Simulation summary

Within r2SCAN, B₂SbAs in Cm, no. 8 (+2% uniaxial strain along [100]) is found to have a calculated energy gap of 0.67 eV.
Ba₂LaNbO₆ in C2/m, no. 12 (+4.5% shear strain between [010] and [100]) was studied in HSE06, where its average nearest-neighbour interatomic distance equals 2.172 Å, its shortest Ba–neighbor distance in the first coordination shell equals 2.699 Å and its longest Ba–neighbour distance in the first coordination sphere equals 2.977 Å.
Y₃In₄Al₂ in C2/m, no. 12 was studied in optPBE-vdW, where its calculated energy gap equals 0.00 eV.
AgAlGeO₄ in I4̄, no. 82 was studied in PBEsol, where its average electron effective mass equals 0.61 m_e.